| Compound | System | Functional | Remark | Result |
|---|---|---|---|---|
| the gas-phase ion-pair formation e⁻ + ZrH3(SH) → ZrH2(SH)⁺ + H⁻ + e⁻ | - | ωB97M-V//ωB97X-D3(BJ) | not checked against measurements | 0 K thermochemical limit for the reaction 9.47 eV |
| gadolinium-doped Hf0.5Zr0.5O2, monoclinic P21/c polymorph, 6.25% cation-site substitution, 1.56% of O sites vacant as compensation | film constrained in plane to the (001) net of the polar phase, biaxially strained by +1%, own lowest-energy orientation, alloy modeled by one Hf15Zr15Gd2O63 SQS | r2SCAN+rVV10 | - | mass density ρ 7.884 g/cm3; effective polar phonon frequency ω_eff 334 1/cm |
| water-induced Si–Si bond scission in the SiH2(OH)-SiH(SiH3)2 cluster model of silicon in aqueous solution | alt. to lowest path found, associative mechanism, pure H₂O, 3 additional explicit H₂O | DLPNO-CCSD(T)/CBS//B3LYP-D4 plus ωB97M-V/SMD solvation | this method missed its lab check | Gibbs free energy barrier at 25 °C (largest rise from the reactants or any preceding minimum) 100.2 kJ mol⁻¹ |
| gaseous VEt4 | - | ωB97M-V//PBE0-D3(BJ) | - | electronic ground-state spin multiplicity 2 |